Within optB88-vdW on rev-vdW-DF2 geometries, an ordered monolayer of the alkyne C8H6 (R-C≡CH → RCC* + ½ H2, R = phenyl) on bare Ni(111) (3.85 molecules per nm², 2 per cell) (remark: this kind of calculation missed its lab check; such changes were mostly too negative; noisy by about 0.05 eV) is found to have a change in work function after coating (Δφ) of -1.31 eV.